Calculations on LaIrIn2 [Cmcm] (r2SCAN structure, axes a < c < b) with PBEsol yield a ballistic conductance per area (across the (001) plane) of 0.433 ×10¹⁵ S/m², a ballistic conductance per area (across the (100) plane) of 0.392 ×10¹⁵ S/m², a ballistic conductance per area (across the (010) plane) of 0.371 ×10¹⁵ S/m², a ballistic conductance per area (across the (110) plane) of 0.398 ×10¹⁵ S/m², a ballistic conductance per area (across the (101) plane) of 0.411 ×10¹⁵ S/m² and a ballistic conductance per area (across the (011) plane) of 0.436 ×10¹⁵ S/m².

Calculations on C49 HfSi2 [Cmcm] with HSE06 (remark: not checked against measurements) yield a ballistic conductance per area (across the (111) plane) of 0.376 ×10¹⁵ S/m² and a ballistic conductance per area (mean over all planes) of 0.336 ×10¹⁵ S/m².

With PBEsol, we obtain for ZnNiSb [F-43m] (remark: not checked against measurements) a ballistic conductance per area (across the (001) plane) of 0.762 ×10¹⁵ S/m², a ballistic conductance per area (across the (110) plane) of 0.750 ×10¹⁵ S/m², a ballistic conductance per area (across the (111) plane) of 0.788 ×10¹⁵ S/m² and a ballistic conductance per area (mean over all planes) of 0.767 ×10¹⁵ S/m².

With PBEsol, we obtain for δ-Al3Ni2 [P-3m1] (r2SCAN-optimized geometry) a ballistic conductance per area (across the (0001) plane) of 0.452 ×10¹⁵ S/m², a ballistic conductance per area (across the (10-10) plane) of 0.597 ×10¹⁵ S/m², a ballistic conductance per area (across the (11-20) plane) of 0.590 ×10¹⁵ S/m² and a ballistic conductance per area (across the (10-11) plane) of 0.567 ×10¹⁵ S/m².

Calculations on Heusler AlHfCu2 [Fm-3m] with RPBE (remark: not checked against measurements) yield a ballistic conductance per area (across the (001) plane) of 0.580 ×10¹⁵ S/m², a ballistic conductance per area (across the (110) plane) of 0.616 ×10¹⁵ S/m², a ballistic conductance per area (across the (111) plane) of 0.655 ×10¹⁵ S/m² and a ballistic conductance per area (mean over all planes) of 0.620 ×10¹⁵ S/m².

With PBEsol, we obtain for Ni2LiSi [Fm-3m] (remark: not checked against measurements) a ballistic conductance per area (across the (001) plane) of 1.16 ×10¹⁵ S/m², a ballistic conductance per area (across the (110) plane) of 1.20 ×10¹⁵ S/m², a ballistic conductance per area (across the (111) plane) of 1.24 ×10¹⁵ S/m² and a ballistic conductance per area (mean over all planes) of 1.20 ×10¹⁵ S/m².

Calculations on Ga2PtLi [Fm-3m] (r2SCAN-optimized geometry) with LAK yield a ballistic conductance per area (across the (001) plane) of 0.734 ×10¹⁵ S/m², a ballistic conductance per area (across the (110) plane) of 0.717 ×10¹⁵ S/m² and a ballistic conductance per area (across the (111) plane) of 0.754 ×10¹⁵ S/m².

Calculations on W2CoB2 [Immm] with r2SCAN (remark: not checked against measurements) yield a ballistic conductance per area (across the (111) plane) of 0.730 ×10¹⁵ S/m² and a ballistic conductance per area (mean over all planes) of 0.710 ×10¹⁵ S/m².